Q: What does RPBE give for an individual Cr atom on the (100) surface of Fe (remark: functionals disagree on its spin)?
A: The shortest distance to an Fe atom at the most stable adsorption site is 2.52 angstrom, the adatom height at the lowest-energy site, relative to the outermost atom of the clean surface is 1.56 angstrom, the Bader charge q in the most favorable site is 0.22 e and the magnitude of the adatom's Hirshfeld magnetic moment (spin only) at the lowest-energy site is 3.85 μB.